CaAl2HfO6 (space group Imm2, no. 44), at 8 GPa / PBE / maximum first-shell Ca–neighbour separation r_max: 2.368 Å / dilatation ΔV/V: -4.249 %
Ca3SiO (space group Imma, no. 74), -2% biaxial strain in the (001) plane / PBE / maximum first-shell Ca–neighbour separation r_max: 2.365 Å / ε_zz (z normal to the (001) plane): 1.070 %
CaCeCuO4 (space group Aem2, no. 39), -1% biaxial strain in the (001) plane / LDA / maximum first-shell Ca–neighbour separation r_max: 2.660 Å / ε_zz (z normal to the (001) plane): 0.935 %
cotunnite-type CaH2, -2.4% biaxial strain in the (010) plane / PBE / maximum first-shell Ca–neighbour separation r_max: 2.608 Å / ε_zz (z normal to the (010) plane): 1.417 %